First-principles data

formula & case & functional & remark & result \\
\hline
atomic N adsorbed on Ru(0001) precovered with 9.8 NH per nm² & 1.02 nm² cell & rev-vdW-DF2 & this method missed its lab check on clean surfaces & ΔE$_f$ [NH$_3$(g)/H$_2$(g) reference] 0.81 eV; shift in adsorption energy vs. the clean surface (positive if weaker) 1.18 eV \\
SiCl on Mo(110) with 16.9 preadsorbed Si atoms per nm² & slab area 1.12 × 10⁻¹⁴ cm² per cell & RPBE//rev-vdW-DF2 & the same calculation in rev-vdW-DF2 missed its lab check on clean surfaces; the surface itself rearranges & formation energy E$_f$ with respect to gaseous SiH$_4$, HCl and H$_2$ -0.67 eV \\